Computed values

Compound, Space group, Method, Remark, Energy relative to the composition-weighted average of Tl3WO3F3 and In3WO3F3 in their R3 forms [meV/atom]
Tl2InWO3F3, R3, LDA, doubtful: the cell and its end members may not have kept one structure, 3.075